Within GGA-PBEsol, C6CrSi4W (No. 156) ((0001) biaxial strain, ε = +2.4%) is found to have a strain perpendicular to the (0001) plane of -1.065 %.
Co3NiPtRu5 (No. 99) was studied in WC, where its net spin moment equals 0.26 μB/atom.
Within HSE06+BSE, beryllium monoxide (No. 136) ((100)-plane biaxial strain: +3%, cell clamped out of plane) is found to have an extinction coefficient at 193 nm of 0.000.
CoMn2Sn (No. 216) was studied in PBEsol+DMFT, where its computed band gap Eg equals 0.00 eV.
Ta3In2S6 (R32) was studied in r²SCAN, where its formation energy equals -1.07 eV/atom.
Within SevenNet-l3i5 (machine-learned potential), 6H-Ba3O9SrTa2 ((0001) biaxial strain, ε = +0.8%) is found to have an energy relative to the unstrained structure of 1.067 meV/atom and a ⟨σ∥⟩ (tension positive) of 1.244 GPa.
Within GGA-PBEsol, BiGaS3Se2Sn2 (No. 8) is found to have a volume per atom of 25.5 Å³/atom.
MgScRhPt (P4/nmm) was studied in GGA-PBEsol (remark: doubtful), where its energy per atom referenced to the F-43m atomic arrangement equals -15.36 meV/atom.
Within PET-OMat-S (machine-learned potential), MnNPb2Sb (No. 123) (remark: not the ground state) is found to have a formation energy of 0.19 eV/atom.
Within HSE12s, La3MgN (No. 47) ((010)-plane biaxial strain: -3%, cell clamped out of plane) is found to have a N(E) within ~0.2 eV of EF of 0.872 states/eV per atom, an energy relative to the unstrained structure of 14.89 meV/atom and a ⟨σ∥⟩ (tension positive) of -2.916 GPa.
magnesium aluminium oxide (No. 63) was studied in PBEsol+D3, where its electron effective mass equals 0.36 m₀.
ZrTeF2 (Pmmn) was studied in HSE06+BSE, where its median of the optical transition energies equals 3.394 eV.